| formula | space group | functional | average Bader volume per Ca atom [Å³] | average Bader volume per Ti atom [Å³] | average Bader volume per Si atom [Å³] | average Bader volume per O atom [Å³] |
|---|---|---|---|---|---|---|
| CaTiSi₂O₇ | C2, no. 5 | DFT-r2SCAN | 11.7 | 7.0 | 2.8 | 14.5 |